| formula | space group | case | functional | remark | substitution energy [eV] |
|---|---|---|---|---|---|
| C-type La$_{2}$O$_{3}$ | - | Ba at the La position (site 2 of 2), 1 in 16 | DFT-PBEsol | - | 4.15 |
| rhombohedral KNbO$_{3}$ | - | Sr at the K position, 1 in 7 | DFT-PBEsol | doubtful | -2.48 |
| C$_{3}$GeSi$_{4}$ | Amm2 | Sb at the Ge position, 1 in 4 | DFT-PBEsol | - | 1.78 |
| AlO$_{4}$Ta | C2/m | Cl at the O position (site 1 of 4), 1 in 24 | DFT-PBEsol | - | 5.73 |
| C$_{2}$SiTi | P3m1 | Ta at the Ti position (site 3 of 4), 1 in 12 | SevenNet-l3i5 (machine-learned potential) | - | 0.35 |
| AgAs$_{2}$CuTe$_{2}$ | Pmn2$_{1}$ | Br at the Te position (next to 3 Ag and 1 As), 1 in 8 | rSCAN | doubtful: it includes the strain energy of another functional's geometry | -0.12 |
| CoNi3Si8 | Pmmm | Zn substituting for Ni (site 2 of 2), 1 in 6 | DFT (LDA) | - | 3.33 |
| O$_{8}$Ti$_{3}$Zr | C222 | In at the Ti position (site 1 of 2), 1 in 9 | MACE-MPA-0 (machine-learned potential) | - | 5.55 |